Calculations on scandium-site germanium (Ge_{Sc}) in thortveitite-type Sc2Si2O7 (substituted fraction x = 1/6) with PBEsol+SOC yield a computed widest gap near the Fermi level of 2.195 eV and a computed gap between filled and empty levels of 0.365 eV.

Calculations on MgCd4ZnTe6 [P3m1] with PBEsol+D3 yield a computed widest gap near the Fermi level of 0.883 eV and a computed gap between filled and empty levels of 0.883 eV.

With LDA, we obtain for a neutral vacancy on the gallium sublattice (V_{Ga}) (site 6 of 6) in Ga6Al2NP7 [Pm] (32 atoms/cell) a computed widest gap near the Fermi level of 0.580 eV and a computed gap between filled and empty levels of 0.000 eV.

With HSE06, we obtain for oxygen-site fluorine (F_{O}) in Ba2MnWO6 [I4/mmm] (substituted fraction x = 1/18) (remark: not the ground state) a computed widest gap near the Fermi level of 1.714 eV, a computed gap between filled and empty levels of 0.000 eV, a net spin moment of the cell of 14 μB and a largest spin moment on one atom of 4.322 μB.

Calculations on boron-site germanium (Ge_{B}) in Mg3BN3 [P4/mmm] (substituted fraction x = 1/8) with PBEsol yield a computed widest gap near the Fermi level of 0.627 eV and a computed gap between filled and empty levels of 0.000 eV.

With vdW-DF3-opt2, we obtain for a neutral vacancy on the phosphorus sublattice (V_{P}) (3-fold site) in Ca3Cu2Zn2P4 [P-3m1] (33 atoms/cell) (remark: doubtful) a computed widest gap near the Fermi level of 0.215 eV.

Calculations on Hf substituting for Al in monoclinic AlNbO4 [C2/m] (25% Hf) with DD-RSH-CAM yield a computed widest gap near the Fermi level of 3.936 eV, a net spin moment of the cell of 1 μB and a largest spin moment on one atom of 0.766 μB.

With N12-SX, we obtain for half-Heusler NaCdAs a computed widest gap near the Fermi level of 0.438 eV and a computed gap between filled and empty levels of 0.438 eV.